First-principles data

r²SCAN+rVV10 predicts that K2PtBr4 (P4/mmm) has a hole mass in the heaviest direction of 8.11 mₑ, a holes' distance to the next band at their edge of 0.13 eV, an electrons' least distance to the next band, among the states near their edge of 3.72 eV, a holes' least distance to the next band, among the states near their edge of 0.00 eV, a greatest mass of either carrier in any direction of 8.11 mₑ and a greater of the two carriers' density-of-states masses of 6.84 mₑ.
r²SCAN+rVV10 gives rhombohedral zinc phosphorus triselenide (R-3, no. 148) (remark: or more) a hole mass in the heaviest direction of 50 mₑ.
r²SCAN predicts that tetragonal Cd5Te4I2 (P-4m2, no. 115) has a hole mass in the heaviest direction of 3.13 mₑ, a holes' distance to the next band at their edge of 0.00 eV, an electrons' least distance to the next band, among the states near their edge of 0.98 eV, a holes' least distance to the next band, among the states near their edge of 0.00 eV and a mean electron mass within the layers in r2SCAN of 0.14 mₑ.
r²SCAN+rVV10 predicts that tetragonal PbBI5 (I-4, no. 82) has a hole mass in the heaviest direction of 4.40 mₑ, a holes' distance to the next band at their edge of 0.45 eV, an electrons' least distance to the next band, among the states near their edge of 0.08 eV, a holes' least distance to the next band, among the states near their edge of 0.37 eV and a limited density-of-states mass of the electrons of 2.28 mₑ.